DFT results

Calculations on Li on Cd's site in Cd2SnGeP4 (I-4) (site 2c at 0 0.5 0.25) with HSE06 hybrid DFT yield a (0/−1) acceptor level above the valence band of 0.03 eV and a (0/−1) acceptor level below the conduction band of 1.37 eV.

Calculations on a Nd atom occupying a Ba lattice site (Nd_Ba) in BaMg3C4O12 (R32, rhombohedral) with HSE06 hybrid DFT (remark: 4f levels left out) yield a (+1/−1) transition level above the valence band of 5.12 eV, a (+1/−1) transition level below the conduction band of 1.69 eV, a (−1/−2) double acceptor level above the valence band of 5.92 eV, a (−1/−2) double acceptor level below the conduction band of 0.90 eV, a (−2/−3) triple acceptor level above the valence band of 6.34 eV and a (−2/−3) triple acceptor level below the conduction band of 0.47 eV.